r2SCAN meta-GGA predicts that CrSbF6 in R-3, No. 148 (using the MoSbF6 cell parameters) has a net magnetic moment of 0.38 μB per atom.